According to r2SCAN, BaPdRhGe2 (C2) has a volume per atom of 22.0 Å³/atom. At the TASK level, LiZnBN2 (I-4m2) shows a directional harmonic mean hole mass ⟨1/m_h*⟩⁻¹ of 0.872 m_e. At the HSE12s level, Ti2VMo2 (R-3m) shows a calculated E_g of 0.00 eV. According to r2SCAN, CaTiIrAl (P4/nmm) (biaxially strained by -1% in the (110) plane) has a volume per atom of 17.1 Å³/atom. According to MS-B86bl, Ba6MgLi (I4/mmm) (remark: doubtful: it includes the strain energy of another functional's geometry) has a ΔE_f of 0.00 eV/atom. According to HSE06, MgHgS2 (Cm) (biaxially strained by +2% in the (001) plane, cell otherwise fixed) has a calculated E_g of 1.96 eV. According to r2SCAN, Ta3Cu5 (P4/mmm) (+1.6% biaxial strain in the (001) plane) has a unit-cell parameter a of 2.812 Å, a lattice constant c of 14.28 Å, a density of 12.66 g cm⁻³, a mean nearest-neighbour (NN) spacing of 2.610 Å, a smallest first-neighbour distance of tantalum of 2.735 Å and a maximum first-shell bond length around tantalum of 2.812 Å. According to HSE06, MgNi2B2 (I4/mmm) has an elastic constant C33 of 304.3 GPa, an elastic constant C44 of 93.65 GPa, a Poisson's ratio (Hill) of 0.315, a longitudinal sound speed in the polycrystalline material of 7.368 km s⁻¹, an isotropic aggregate V_S of 3.829 km s⁻¹ and a θ_D from elastic constants of 597.1 K. According to PBEsol, Fe2PtCo3Ir2 (Pmmm) (on the lattice of Fe2PtPd3Ir2) has a mean nearest-neighbour (NN) spacing of 2.663 Å and a mean distance d_avg of the 12 nearest atoms from the Co site of 2.688 Å. According to r2SCAN, Ba2Mg4Ni2ZnCd (P4mm) (remark: doubtful) has an average DOS within approximately ±0.4 eV of the Fermi level of 0.638 states/eV per atom. According to HSE06, ZnIn4As4S (R3m) has a calculated smallest valence-to-conduction band gap at the same k-point of 0.584 eV. At the MACE-MPA-0 (machine-learned potential) level, Mn2PtIn3 (P4/mmm) shows a volume per atom of 17.9 Å³/atom. At the LDA level, C10H4N4S4 (P21/c) (P = 6 GPa) shows a CBM effective mass of 2.52 m_e. According to r2SCAN, Ge2SiN4 (I-42d) (uniaxially strained by +2% along [001]) has a lowest photon energy hν with α ≥ 10 μm⁻¹ of 4.835 eV, a reflectance (589 nm) of 15.15 %, a refractive index n (λ = 589 nm) of 2.275, a k at 589 nm of 0.000, a refractive index n (λ = 193 nm) of 2.709 and a k at 193 nm of 0.798. At the r2SCAN level, ZrTiNi2Au2Al2 (P3m1) shows a density of 9.238 g cm⁻³, a mean nearest-neighbour (NN) spacing of 2.498 Å, a unit-cell parameter a of 4.220 Å, a lattice constant c of 8.209 Å and a mean distance between the Ti site and its first-shell neighbors of 2.407 Å. At the r2SCAN+rVV10 level, Bi2AlSbTe6 (Pm) (remark: doubtful: the gap is so narrow that the bands may be inverted) shows a directional harmonic mean hole mass ⟨1/m_h*⟩⁻¹ of 0.220 m_e. At the r2SCAN level, InSnPS6 (R3) shows a CBM effective mass of 0.20 m_e. When ZnS (hexagonal, P63mc) is measured, the density is 4.09 g/cm³. According to HSE06, ZnS (P3m1) has a unit-cell parameter a of 3.836 Å, a lattice constant c of 68.92 Å, a density of 4.053 g cm⁻³, a mean nearest-neighbour (NN) spacing of 2.349 Å, a smallest first-neighbour distance of sulfur of 2.349 Å and a maximum first-shell bond length around sulfur of 2.352 Å. At the r2SCAN+SOC level, CdCoO2 (P4/mmm) shows an average DOS within approximately ±0.2 eV of the Fermi level of 0.224 states/eV per atom, a largest local spin magnetic moment μ_spin of 2.685 μB and a maximum on-site orbital magnetic moment (absolute value) of 0.027 μB. At the PET-OMat-S (machine-learned potential) level, RhPt2Cu4Ni (I4/mmm) (biaxially strained by -0.5% in the (001) plane) shows an elastic strain energy of 0.291 meV atom⁻¹ and an average in-plane stress (tensile positive) of -0.722 GPa. According to HSE06, Ca4ZnO5 (I4) has a calculated E_g of 4.81 eV. According to AM05, Mn2Pd3Ni (C2/m) has a magnetization M of 1.54 μ_B/atom. At the PBEsol level, Rh2CoAl3 (P4/mmm) shows a ΔE_f of -0.93 eV/atom. According to vdW-DF2, Ta4VW (C2/m) has an average DOS within approximately ±0.2 eV of the Fermi level of 1.252 states/eV per atom.